DFT results

compound & space group & system & method & ⁶⁹Ga quadrupole coupling constant [MHz] & atomic spin population (Voronoi partitioning) [electrons] \\
\hline
wurtzite gallium(III) nitride & P63mc & nearest-neighbor Mn_Ga–Si_Ga pair, charge 0, spin 5/2, about Cs symmetry, nucleus: Ga with 4 N at 1.90 to 1.96 Å, 3.19 Å from the atom with the most spin, mean of 2 alike & DD-PBE0 on HSE06 geometries & -11.1 & 0.011 \\